Simulation summary

Calculations on the reaction PH3(g) → PH2* + H* (dissociative adsorption) at the two atoms of one dimer (bare Ge and bare Ge) on bare Si₀.₇₅Ge₀.₂₅(001)-2×1 surface, epitaxially strained to silicon (−1.0%) (lateral cell area of 2.36 nm²) with r2SCAN+rVV10 (remark: this method missed its lab check on barriers; one random arrangement of the alloy; the adsorbed state is at another site) yield a surface reaction barrier from the adsorbed reactant, E_act of 1.10 eV.

With HSE06 on r2SCAN+rVV10 geometries, we obtain for a t-Hf₀.₅Zr₀.₅O₂ (001) slab in vacuum (P42/nmc, 4 cation layers) (indexed on a 3.6 × 3.6 × 5.2 Å cell, Hf and Zr in alternate planes, in-plane lattice relaxed, with areas as cut, bare) (remark: not checked against measurements; the film left that phase as it relaxed, and what it became depends on the search; the k-mesh can miss a band edge) an ionisation energy I (mean of top and bottom faces) of 9.25 eV, an electron affinity referenced to the mean vacuum level of the two surfaces of 3.50 eV and a computed E_gap (counting any surface states) of 5.8 eV.

With harmonic transition-state theory on r2SCAN+rVV10//rev-vdW-DF2, we obtain for CNC(CH₂)NC* → CH₂CNC* + CN* on Ru(0001) with 3.9 CN/nm² preadsorbed (lateral cell area: 1.02 nm²) (remark: the same calculation in rev-vdW-DF2 missed its lab check on clean surfaces' barriers; the layer rearranges into a higher form than its reference, and a lower one may exist) a decadic logarithm of the forward rate coefficient in s⁻¹ at 200 °C of 1.5, a decadic logarithm of the forward rate coefficient in s⁻¹ at 300 °C of 3.7, a decadic logarithm of the forward rate coefficient in s⁻¹ at 400 °C of 5.2 and a log10 of the backward rate constant in site⁻¹ s⁻¹ at 300 °C and unit coverages of 7.5.

Calculations on an O atom (bonded to 1 Ga and 2 Zn; 3.60 Å from the defect) at an O vacancy holding one H (charge +1; as H on metal; the missing O was bonded to 3 In and 1 Zn; nearest metals In at 2.1 Å, In at 2.1 Å, In at 2.5 Å, Zn at 2.7 Å and Ga at 3.1 Å) in a-InGaZnO₄ (cooling rate 3 K/ps) with r2SCAN (remark: such values missed their lab check; a learned potential made the glass) yield a ¹⁷O C_Q of 5.07 MHz and an electric field gradient asymmetry parameter of 0.48.

With r2SCAN, we obtain for Ti diffusing along the (11-21) grain boundary with symmetric tilt about [1-100] in hexagonal close-packed Ti (remark: this method missed its lab check; not relaxed in its magnetic state; may depend on the cell's width) a Ti SIA migration energy along [11-2-6] of 0.50 eV.

Calculations on titanium-doped ZrO₂ in the polar Pca2_1 phase, Ti on 12.5% of cation sites (mechanically free, single Zr₂₈Ti₄O₆₄ SQS, monodomain, long axis as 1, polarization as 3, sign of P taken from the fluorite reference) with LDA (remark: not checked against measurements) yield a piezoelectric stress constant e33 of -2.15 C m⁻², a piezoelectric stress constant e31 of -2.22 C m⁻², a piezoelectric stress constant e32 of -2.21 C m⁻², a piezoelectric stress constant e15 of -0.40 C m⁻² and a piezoelectric stress constant e24 of 0.88 C m⁻².

With rev-vdW-DF2, we obtain for Mo_3 on low-temperature (α) cristobalite SiO₂(101), 4.9 Cl·nm⁻² (lowest-energy structure found, unreacted with the surface) (remark: the same calculation in r2SCAN+rVV10 missed its lab check; rests on an intact structure that is metastable against reacting with the surface) an island binding energy per atom with respect to well-separated adatoms (> 0 if bound) of 2.34 eV, a single-atom removal energy, referenced to an isolated adatom on the surface of 2.71 eV, an energy per atom above the bulk-metal reference of 4.18 eV and a per-atom atomisation energy of the adsorbed cluster into gas-phase atoms, leaving the clean slab of 2.58 eV.

Calculations on a 6-atom Al cluster on monolayer WS2 (lowest flat-lying form) with r2SCAN+rVV10 yield a d_min(Al-Al) in the cluster of 2.58 Å, a d_min to surface S of 2.43 Å, a cluster net spin magnetic moment from Hirshfeld analysis of 1.1 Bohr magnetons and an adhesion energy of the cluster to the support, without cluster relaxation energy (positive = attractive) of 2.00 eV.